Computed values

CrFe5Pd2 (space group I4/mmm) by rVV10 (remark: doubtful) => orbital moment m_orb of the most strongly magnetic element -0.014 μ_B, Voigt-Reuss-Hill Poisson ratio ν_VRH 0.229, longitudinal wave velocity of the polycrystalline aggregate 4.875 km/s, shear sound speed (polycrystalline) 2.892 km/s, Debye temperature Θ_D from the average sound velocity 408.9 K
Cr3Co (space group Pm-3n), +0.8% uniaxial strain along [001] by r²SCAN (remark: doubtful) => orbital moment m_orb of the most strongly magnetic element 0.063 μ_B, E(ε) − E(0) 0.999 meV atom⁻¹, uniaxial normal stress (compression negative) 3.545 GPa